Calculated properties

Within r²SCAN, TaVGeC in P-6m2 is found to have a bare Drude plasma energy of 4.05 eV, a minimum Drude plasma frequency over polarization directions of 3.56 eV, a lowest plasmon excitation energy of 21.95 eV, a fraction of incident sunlight absorbed by an opaque specimen of 42 %, a luminous transmittance of a 10 nm thick film of 26 % and a spectral width of the hyperbolic regime of 0.00 eV. intermetallic La2PdAuZn4 in Amm2 was studied in r²SCAN, where its C44 equals 13.2 GPa, its C55 equals 27.0 GPa and its C66 equals 43.7 GPa. Li2Cu3(SeO3)2(SeO4)2 in C2/c was studied in r²SCAN, where its magnetic moment per atom equals 0.00 μ_B/atom. Within r2SCAN+rVV10, Cs2LiGdAt6 in Fm-3m is found to have an E above hull of 11 meV per atom, a density ρ of 6.14 g/cm³ and a heat of formation with spin-orbit effects included of -1.285 eV/atom. Within r²SCAN, cesium indium molybdenum oxide (CsInMo2O8) in P-3m1 is found to have a mean Cs Bader volume of 36.0 Å3, a mean In Bader volume of 11.4 Å3, a mean Mo Bader volume of 11.6 Å3 and a mean O Bader volume of 19.0 Å3. La5SbSe4 in I4/mmm was studied in r2SCAN+rVV10, where its mean ε2 over 800–2500 nm (interband only, no Drude term) equals 4.8. Within r2SCAN+U, ordered Ba0.5Sr0.5NiO3 in P-6m2 is found to have a volume of 12.6 Å3/atom. Within r2SCAN+rVV10, 1T-NbS2 is found to have a spectral width of the hyperbolic regime of 0.16 eV and a mean ε2 over 800–2500 nm (interband only, no Drude term) of 8.9. C16H11BrO2 in P-1 was studied in HSE, where its calculated minimum direct energy gap equals 3.53 eV and its calculated band-gap energy (incl. SOC) equals 3.53 eV. beryllium oxide (BeO) in Pm-3n was studied in r²SCAN, where its compression modulus equals 180 GPa. Experimentally, BeO (P63mc) has a bulk modulus of 214 GPa (ultrasonics). bismuth manganese indium sulfide (BiMnIn2S6) in P21/m was studied in r2SCAN+rVV10, where its bismuth 6s occupation number per atom equals 1.9, its DOS-weighted average of E − E_VBM over occupied Bi 6s states equals -9.86 eV, its bismuth 6p occupation number per atom equals 2.2, its manganese 3d occupation number per atom equals 5.3, its DOS-weighted average of E − E_VBM over occupied Mn 3d states equals -2.54 eV and its indium 5s occupation number per atom equals 0.9. Within r²SCAN, SrPtZn in P63/mmc is found to have a C11 of 123 GPa, a C12 of 77.5 GPa, a C13 of 42.0 GPa, a C33 of 67.0 GPa and a C44 of 29.1 GPa. Within r²SCAN, RbNp(SO4)2 in P21/c is found to have a compression modulus of 32 GPa. SrMgAu4Sn2 in R-3m was studied in HSE, where its calculated band gap equals 0.00 eV. CaCrSi4O10 in P4/ncc was studied in HSE, where its calculated minimum direct energy gap equals 4.45 eV. Ca2Pd3AgAl4 in P-4m2 was studied in r²SCAN, where its C11 equals 120 GPa, its C12 equals 57.2 GPa, its C13 equals 86.0 GPa, its C33 equals 104 GPa, its C44 equals 26.8 GPa and its C66 equals 18.0 GPa.